- Be4Te3Se(102) (I-42m, No. 121): r2SCAN+rVV10 ionization potential 5.66 eV
- magnesium metaphosphate (MgP2O6) (C2/c, No. 15), temperature: 300, mass of: Mg, mass: 65.4: Boltzmann equation in r2SCAN, with Mg's mass set to 65.4 Tr(κph)/3 at T = 300 K from the phonon Boltzmann equation at the r2SCAN level, with one atomic species assigned a different mass 6.80 W/m-K, maximum directional κL at 300 K from the r2SCAN phonon Boltzmann transport equation with one element's mass modified 11.42 W/m-K, minimum over directions of the lattice thermal conductivity κl at 300 K from r2SCAN Boltzmann transport with mass substitution on one element 4.17 W/m-K, r2SCAN-BTE phonon thermal conductivity anisotropy factor (highest/lowest direction) at 300 K after changing the atomic mass of one element 2.74, κ_lat (avg., isotopically pure, 300 K, r2SCAN-BTE, mass of one element modified) 6.86 W/m-K, mean relative phonon linewidth at 300 K (BTE, r2SCAN, one element's mass changed) 1.47 %
- kesterite-type Ag2ZnGeS4, temperature: 300, mass of: Ag, mass: 27.0: Boltzmann equation in r2SCAN, with Ag's mass set to 27 relative coherence contribution to the lattice thermal conductivity at 300 K (BTE, r2SCAN, one element's mass changed) 13.93 %, Γ_4ph/Γ_total of heat-carrying phonons at 300 K (r2SCAN, BTE, mass of one element changed) 26.9 %, κ-weighted median phonon MFP at 300 K with mass substitution on one element (Boltzmann transport, r2SCAN meta-GGA) 12.8 nm, κL along a at 300 K (BTE, r2SCAN, one element's mass modified) 1.53 W/m-K, r2SCAN lattice thermal conductivity κ_lat in the b direction at 300 K from the Boltzmann transport equation with one element's mass altered 1.53 W/m-K, phonon thermal conductivity in the c direction at 300 K from the BTE with r2SCAN force constants and one element assigned a different mass 1.48 W/m-K
- Ca3Ni2Sn7(110) (Cmmm, No. 65), no spin: r2SCAN+rVV10 work function 4.17 eV
- AgCdInS3 (Cm): HSE06 hybrid DFT calculated band gap Eg 1.26 eV
- ZnWN2 (P63mc, No. 186): r2SCANh calculated band gap Eg 0.44 eV
- CaLa4Mo2O12 (P-1, No. 2): r2SCAN+U E_form -3.16 eV/atom
- RbCaAs (P63/mmc, No. 194), temperature: 900, bands: hse06, carriers: holes, doping: 19: phonons at Γ and the response to a field (r2SCAN+rVV10) AMSET input static dielectric constant ε0 25.0, effective polar optical phonon energy ħω_po 23 meV